First-principles data

crystal, space group, case, functional, remark, axial ¹⁹³Ir hyperfine coupling b (A∥ = a + 2b) [MHz]
diamond cubic elemental silicon, Fd-3m, "Ir_i center, charge 0, spin 1/2, about Cs symmetry, nucleus: Ir with 6 Si at 2.33 to 2.44 Å, part of the defect, 2.33 Å from the atom with the most spin", PBEsol on HSE06 geometries, "transition-metal guests' couplings missed their lab check; the orbital term is left out, and may be large; the isotropic part lacks core polarization", -2.72
α-quartz silicon(IV) oxide, -, "Ir_Si center, charge -3, spin 1, about C1 symmetry, nucleus: Ir with 4 O at 1.91 to 2.18 Å and 1 Si at 2.23 Å, part of the defect and with the most spin", HSE06, "transition-metal guests' couplings missed their lab check; the ground state is unsure; the orbital term is left out, and may be large; the isotropic part lacks core polarization; in a test radical the isotropic part was over 25% off the all-electron value", -14.2